According to ωB97X-D3(BJ), the vapor-phase conversion of BCl(CH$_{2}$CH$_{3}$)$_{2}$ and Zn(C$_{2}$H$_{5}$)$_{2}$ into B(CH$_{2}$CH$_{3}$)$_{3}$ and Zn(C$_{2}$H$_{5}$)Cl by exchange of ligands has a B–C internuclear separation for the new bond in the first-listed product of 1.58 Å, a Mayer bond order of the new B-C bond in the first product of 1.12, a Hirshfeld atomic charge of boron in product 1 of 0.19 e, a Zn–Cl internuclear separation for the new bond in the second-listed product of 2.11 Å, a Mayer bond order of the second product's new zinc–chlorine bond of 1.02 and a q$_{Hirshfeld}$(Zn) in product 2 of 0.50 e.